First-principles data

[r2SCAN with HSE06 band edges] Ga₂BiS₄ (P4/nnc), nitrogen on the sulfur site, at the defect's most favorable μ limit: formation energy with Fermi level at valence band top (charge +1) = 2.28 eV, formation energy with Fermi level at valence band top (charge 0) = 2.91 eV, formation energy with Fermi level at valence band top (charge -1) = 3.69 eV
[r²SCAN] SnInPt₂Ba (P2₁/m), (001) surface plane, terminated by half a plane of Ba, with Pt beneath: work function = 2.07 eV
[r2SCAN with HSE06 band edges] CaTe2O5 (P21/c), Te vacancy, site 4e at 0.26 0.68 0.22: unpaired electrons (charge -4) = 0.00
[r²SCAN] CoMnP (Pnma), neutral cobalt-site vacancy, cobalt chemical potential at its upper limit: defect formation energy = 1.29 eV